formula  case  functional  remark  result
Si(100)-(2×1):H,NH₂ with one of each on every dimer and all NH₂ along the same edge of the row  Al atom (bonded to O and 2 C, and to N of the surface) of intact adsorbed AlMe2(OiPr), coverage 0.85 per nm²  r²SCAN ΔSCF on r²SCAN+rVV10 geometries  its lab check passed, but had no case like this; its calibration, in a metal, may not carry over  Al 2p3/2 binding energy (referenced to the vacuum level of the adsorbate-free surface, calibrated to one measured line) 76.78 eV
clean amorphous Al₂O₃ surface  surface Al atom (bonded to 4 O, and to N of the adsorbate; 1.2 Å below the adsorbate-free surface's top heavy atom) beside intact adsorbed pyridine, coverage 0.90 per nm²  PBEsol ΔSCF on r²SCAN+rVV10 geometries  one small patch, and a learned potential made the glass; its calibration, in a metal, may not carry over; a bond of the surface opens  Al 2p3/2 binding energy (referenced to the vacuum level of the adsorbate-free surface, calibrated to one measured line) 80.13 eV
AlN(0001) with 0.75 F per top-layer Al atom  surface Al atom (bonded to F and 3 N; 1.7 Å below the adsorbate-free surface's top heavy atom; one of 3 alike) beside intact adsorbed SiMe3(NMe2), coverage 1.00 per nm²  r²SCAN ΔSCF on r²SCAN+rVV10 geometries  its lab check passed, but had no case like this; the slab has an unscreened polarization field; the slab's own field lowers the top's lines by roughly 0.55 eV against the substrate's; its calibration, in a metal, may not carry over; a bond of the surface opens  Al 2p3/2 binding energy (referenced to the vacuum level of the adsorbate-free surface, calibrated to one measured line) 79.59 eV
hydroxyl-covered hexagonal La₂O₃(0001) bearing 10.0 OH groups per square nanometer  Al atom (in C3H8AlO2; bonded to 2 O, and to 2 O of the surface) of the adsorbed product of the step O-AlMe(OiPr)* + H2O → O-Al(OH)(OiPr)* + CH4 (earlier: AlMe2(OiPr) monomer binds at O-H and loses Me as CH4), coverage 0.83 per nm²  PBEsol ΔSCF on r²SCAN+rVV10 geometries  its lab check passed, but had no case like this; one of several forms of this termination; the surface is metastable, as it has a lower form; its calibration, in a metal, may not carry over; the product may have lower forms; a little less sure, as it converged slowly  Al 2p3/2 binding energy (referenced to the vacuum level of the adsorbate-free surface, calibrated to one measured line) 77.06 eV
clean Cu(111)  Al atom (bonded to 3 Cl, and to 3 Cu of the surface) of intact adsorbed Al2Cl6, coverage 1.14 per nm²  PBEsol ΔSCF on r²SCAN+rVV10 geometries  its lab check passed, but had no case like this; partly dissociated, with a bond stretched by over 18%; its calibration, in a metal, may not carry over; at best metastable, as a reacted form is lower  Al 2p3/2 binding energy (referenced to the Fermi level, calibrated to one measured line) 73.95 eV
amorphous SiO₂ after drying, with 1.4 free OH/nm² and exposed, strained Si centers  Al atom (in C2H6Al; bonded to 2 C, and to 2 O of the surface) of the adsorbed product of the step O-H* + AlMe3 → O-AlMe2* + CH4, coverage 0.69 per nm²  r²SCAN ΔSCF on r²SCAN+rVV10 geometries  its lab check passed, but had no case like this; one small patch, and a learned potential made the glass; the surface is metastable, as it has a lower form; its calibration, in a metal, may not carry over; the product may have lower forms  Al 2p3/2 binding energy (referenced to the vacuum level of the adsorbate-free surface, calibrated to one measured line) 79.06 eV
clean Al(111)  surface Al atom (bonded to 6 Al, and to F of the adsorbate; 0.4 Å above the adsorbate-free surface's top heavy atom; one of 2 alike) beside reacted MoF6 (split into F4Mo (on Al) and 2 × F (on Al)), coverage 0.91 per nm²  r²SCAN ΔSCF on r²SCAN+rVV10 geometries  its lab check passed, but had no case like this; other products may be lower  Al 2p3/2 binding energy (referenced to the Fermi level, calibrated to one measured line) 73.28 eV; XPS chemical shift of Al 2p3/2 from the substrate component 0.63 eV; initial-state component of the Al 2p3/2 binding energy shift with respect to the substrate line 0.52 eV; final-state contribution to the Al 2p3/2 core-level shift relative to the substrate peak 0.11 eV
a-Ta₂O₅ (4.7 OH/nm²)  Al atom (in C4H10AlO; bonded to O and C, and to 2 O of the surface) of the adsorbed product of the step O-H* + AlMe2(OiPr) → O-AlMe(OiPr)* + CH4, coverage 0.79 per nm²  r²SCAN ΔSCF on r²SCAN+rVV10 geometries  its lab check passed, but had no case like this; one small patch, and a learned potential made the glass; the surface is metastable, as it has a lower form; its calibration, in a metal, may not carry over; the product may have lower forms  Al 2p3/2 binding energy (referenced to the vacuum level of the adsorbate-free surface, calibrated to one measured line) 78.21 eV
adsorbate-free Ge(100) with buckled Ge-Ge dimers in a p(2×2) arrangement  Al atom (bonded to 3 Cl, and to Ge of the surface) of intact adsorbed AlCl3, coverage 0.78 per nm²  r²SCAN ΔSCF on r²SCAN+rVV10 geometries  its lab check passed, but had no case like this; its calibration, in a metal, may not carry over  Al 2p3/2 binding energy (referenced to the vacuum level of the adsorbate-free surface, calibrated to one measured line) 79.10 eV
bare, unpassivated (001) surface of the monoclinic polymorph of HfO₂  Al atom (bonded to 2 C and Cl, and to O of the surface) of intact adsorbed AlMe2Cl, coverage 0.95 per nm²  PBEsol ΔSCF on r²SCAN+rVV10 geometries  its lab check passed, but had no case like this; the surface is metastable, as it has a lower form; its calibration, in a metal, may not carry over; a bond of the surface opens  Al 2p3/2 binding energy (referenced to the vacuum level of the adsorbate-free surface, calibrated to one measured line) 78.52 eV
bare β-Si3N4(0001)  Al atom (bonded to 3 N of the surface) of reacted AlEt3 (split into Al (on N) and 3 × C2H5 (on Si)), coverage 0.67 per nm²  HSE06 ΔSCF on r²SCAN+rVV10 geometries  its lab check passed, but had no case like this; the surface is metastable, as it has a lower form; its calibration, in a metal, may not carry over; other products may be lower  Al 2p3/2 binding energy (referenced to the vacuum level of the adsorbate-free surface, calibrated to one measured line) 80.26 eV
amorphous Si2N2O with 1.7 NH2, 3.4 OH and 3.4 NH per nm²  Al atom (bonded to 2 C and Cl, and to O of the surface) of intact adsorbed AlMe2Cl, coverage 0.85 per nm²  HSE06 ΔSCF on r²SCAN+rVV10 geometries  its lab check passed, but had no case like this; one small patch, and a learned potential made the glass; the surface is metastable, as it has a lower form; its calibration, in a metal, may not carry over  Al 2p3/2 binding energy (referenced to the vacuum level of the adsorbate-free surface, calibrated to one measured line) 78.40 eV
clean TiN(100)  Al atom (in C2H6Al; bonded to 2 C, and to N and Ti of the surface) of the adsorbed product of the step AlMe3 → AlMe2* + Me*, coverage 0.86 per nm²  RPBE ΔSCF on r²SCAN+rVV10 geometries  its lab check passed, but had no case like this; the program warned about the relaxation's electronic state; its calibration, in a metal, may not carry over; the product may have lower forms  Al 2p3/2 binding energy (referenced to the Fermi level, calibrated to one measured line) 72.58 eV
hydroxylated anatase TiO₂(001) at a terminal OH coverage of 4.7 nm⁻²  Al atom (bonded to 2 C and Cl, and to O of the surface) of intact adsorbed AlMe2Cl, coverage 0.78 per nm²  HSE06 ΔSCF on r²SCAN+rVV10 geometries  its lab check passed, but had no case like this; the real surface's full reconstruction is left out; its calibration, in a metal, may not carry over; at best metastable, as a reacted form is lower  Al 2p3/2 binding energy (referenced to the vacuum level of the adsorbate-free surface, calibrated to one measured line) 78.30 eV
clean Ta(110)  Al atom (in CH3Al; bonded to C, and to 4 Ta of the surface) of the adsorbed product of the step AlMe2* → AlMe* + Me* (earlier: AlMe3 monomer dissociates at its bond to Me), coverage 0.81 per nm²  PBEsol ΔSCF on r²SCAN+rVV10 geometries  its lab check passed, but had no case like this; its calibration, in a metal, may not carry over; the product may have lower forms  Al 2p3/2 binding energy (referenced to the Fermi level, calibrated to one measured line) 72.09 eV
bare, unpassivated (1̄11) surface of the monoclinic polymorph of ZrO₂  Al atom (bonded to 2 C and Cl, and to O of the surface) of intact adsorbed AlMe2Cl, coverage 0.75 per nm²  HSE06 ΔSCF on r²SCAN+rVV10 geometries  its lab check passed, but had no case like this; its calibration, in a metal, may not carry over  Al 2p3/2 binding energy (referenced to the vacuum level of the adsorbate-free surface, calibrated to one measured line) 78.20 eV
hydroxylated wurtzite ZnO(10-10), with 3.0 terminal OH, 3.0 bridging OH and 3.0 H2O per nm²  Al atom (in C4H10AlO; bonded to O and C, and to 2 O of the surface) of the adsorbed product of the step O-H* + AlMe2(OiPr) → O-AlMe(OiPr)* + CH4, coverage 0.75 per nm²  HSE06 ΔSCF on r²SCAN+rVV10 geometries  its lab check passed, but had no case like this; its calibration, in a metal, may not carry over; the product may have lower forms  Al 2p3/2 binding energy (referenced to the vacuum level of the adsorbate-free surface, calibrated to one measured line) 78.24 eV
clean Ir(111)  Al atom (in C4H10AlO; bonded to O and C, and to 2 Ir of the surface) of the adsorbed product of the step AlMe2(OiPr) → AlMe(OiPr)* + Me*, coverage 0.98 per nm²  PBEsol ΔSCF on r²SCAN+rVV10 geometries  its lab check passed, but had no case like this; its calibration, in a metal, may not carry over; the product may have lower forms  Al 2p3/2 binding energy (referenced to the Fermi level, calibrated to one measured line) 72.46 eV